DFT results

Calculations on initially clean monoclinic WO3(001) with 5.5 HF per nm² adsorbed (1.08 nm² slab cell) with r²SCAN+rVV10 (remark: from a provisional projection) yield a mean F-W ICOHP (added F bonded to 1 W) of -5.17 eV and a mean F-W bond order ICOBI (added F bonded to 1 W) of 0.56.